DFT results

formula & space group & functional & result \\
\hline
Ga2Co4Nb3 & P-3m1 & r²SCAN & ρλ along the worst axis 29.4 ×10⁻¹⁶ Ω m²; degree of spin polarization of the current 90 % \\
Gd2Te4O11 & C2/c & r²SCAN & occupation n_5p per Te atom 1.9; tellurium 5p band centre (filled states only, valence band top at zero) -4.24 eV; occupation n_2p per O atom 5.0; oxygen 2p band centre (filled states only, valence band top at zero) -2.57 eV \\